We ran DFT (r2SCAN) on an O atom (bonded to 2 In and 1 Ga; 2.49 Å from the defect) at an O vacancy holding two H (charge +2; as one H on metal and a hydroxyl; the missing O was bonded to 3 In and 1 Zn; nearest metals In at 2.1 Å, In at 2.1 Å, In at 2.6 Å, Zn at 2.7 Å and Ga at 3.2 Å) in amorphous InGaZnO₄ cooled from the melt at 3 K/ps (remark: such values missed their lab check; a learned potential made the glass) and found that its ¹⁷O quadrupole coupling C_Q (eQV_zz/h) is 5.64 MHz and its asymmetry parameter η of the electric field gradient tensor is 0.26.